Simulation summary

With PBEsol, we obtain for the band of the antisymmetric Ru-C stretch of C bonded to O and Ru (one mode per cell) at the reacting site after the step O-Ru(C5H5)(CO)2* + H2O → O-Ru(OH)(CO)2* + CpH (earlier: RuCpEt(CO)2 binds at O-H and loses Et as C2H6) on α-cristobalite SiO2(101) with 4.9 single silanols per nm² (1.6 nm² cell) (remark: the product may have lower forms) an average length of the stretching bonds of 1.819 Å.